SevenNet-0 (machine-learned potential) gives AuCuSi [F-43m] an isotropic shear modulus μ (Hill approximation) of 10.56 GPa, an isotropic Young's modulus in the Voigt–Reuss–Hill (VRH) scheme of 30.66 GPa, a second-order elastic constant C11 of 108.5 GPa, a second-order elastic constant C12 of 102.8 GPa, a second-order elastic constant C44 of 23.31 GPa and a Poisson's ratio from the Hill-averaged bulk and shear moduli of 0.451. DFT-HSE06 predicts that a neutral vacant Pd site (Va_Pd) (site 3 of 4) in Nb₂Pd₉Pt [P4/mmm] (supercell size: 24 atoms) has a DOS within ~0.4 eV of EF of 0.349 states/eV per atom. DFT-r2SCAN predicts that a neutral vacant Si site (Va_Si) (site 2 of 6) in GeSi₆Sn₃ [Cm] (supercell size: 30 atoms, reference: pure elements) (remark: doubtful: a label or description may not fit the structure that was computed) has a formation energy of 1.72 eV. MACE-MPA-0 (machine-learned potential) predicts that the (010) surface of Sr3Cu2O5 [Immm] (3.9 Å film) has a surface energy per unit area of 0.89 J/m². DFT-r2SCAN gives a neutral vacant Mg site (Va_Mg) in MgP₂Pd₅Y [P4/mmm] (supercell size: 36 atoms) an avg. 1NN radial relaxation around the defect (+ outward, − inward) of -0.018 Å and a greatest distance moved by any host atom of 0.033 Å. DFT-r2SCAN predicts that RhNi3 [I4/mmm] (remark: doubtful: it includes the strain energy of another functional's geometry) has an E_form of 0.00 eV/atom. DFT-PBEsol gives N₄Nb₃Ta [Imm2] a DOS within ~0.4 eV of EF of 0.143 states/eV per atom. mTASK gives CInZr₂ [R-3m] a DOS within ~0.4 eV of EF of 0.271 states/eV per atom. DFT-HSE06 predicts that substitutional N on the C site (N_C) (next to 6 W) in C₃NbW₂ [P-6m2] (substituted fraction x = 1/12) has a DOS within ~0.4 eV of EF of 0.239 states/eV per atom. DFT (LDA) gives substitutional Cs on the Ba site (Cs_Ba) in BaLaMgO₆Ru [I-4] (substituted fraction x = 1/4) (remark: not the ground state; doubtful: it includes the strain energy of another functional's geometry) a substitutional energy of 3.80 eV. DFT-PBEsol predicts that Ru substituting for Mo in W2MoAl3N6 [P3m1] (1 in 4) has a substitutional energy of 0.90 eV. r2SCAN+rVV10 gives the BaNi₂SbSn (100) surface [P4/nmm] (4.5 Å thick) an electron work function of 3.48 eV. DFT (LDA) gives a 2D slab of CrS₅SeTa₂ [Cm] (2 layers thick) a net spin moment of 0.21 μB/atom. DFT-PBEsol predicts that C₃N₂Ti₈ [C2/m] has a DOS within ~0.4 eV of EF of 0.466 states/eV per atom. DFT-HSE06 predicts that substitutional Ti on the Sc site (Ti_Sc) (site 1 of 3) in MnS₆Sc₃ [R3] (substituted fraction x = 1/9) (remark: doubtful: it includes the strain energy of another functional's geometry) has a substitutional energy of 0.47 eV. DD-RSH-CAM gives Bi substituting for Cd in Cd2MnSbO6 [C2/m] (1 in 8) (remark: not the ground state; doubtful) a theoretical largest energy gap near the Fermi level of 1.349 eV. r2SCAN+SOC gives neutral antisite Hf on the Zr sublattice (Hf_Zr) (site 1 of 2) in C₃Hf₃N₂Zr₂ [P1] (supercell size: 30 atoms, reference: pure elements) (remark: doubtful: it includes the strain energy of another functional's geometry) a formation energy of -0.06 eV. r2SCAN+SOC predicts that the (010) surface of Ag2AlTe3 [Cc] (19.9 Å film) (remark: doubtful: it includes the strain energy of another functional's geometry) has a surface energy per unit area of 0.36 J/m². HSE06+D3(BJ) gives a neutral vacant Se site (Va_Se) (next to 3 Hg) in HgSe₂Sn [R3m] (supercell size: 28 atoms, reference: pure elements) (remark: doubtful: it includes the strain energy of another functional's geometry) a formation energy of 1.43 eV. DFT-HSE06 predicts that neutral antisite P on the In sublattice (P_In) in Ga₂InP₃ [P2] (supercell size: 24 atoms, reference: pure elements) (remark: doubtful: it includes the strain energy of another functional's geometry) has a formation energy of 2.83 eV. HSE12 predicts that the (010) surface of SrCaGa2 [Amm2] (8.5 Å film) has a DOS within ~0.2 eV of EF of 0.385 states/eV per atom. SevenNet-0 (machine-learned potential) gives the ClIRb (100) surface [P-1] (18.3 Å thick) a surface energy per unit area of 0.13 J/m². PBEsol+SOC predicts that FeK₂O₄Tl [I-4] (remark: not the ground state) has a maximum site-projected spin moment of 3.753 Bohr magnetons and a largest magnitude of the atomic orbital moment μL of 0.011 Bohr magnetons. DFT-r2SCAN gives a neutral Pd-on-Au antisite in PdAuIn4 [P4/mmm] (24-atom cell, from the pure elements) a formation energy of -0.54 eV.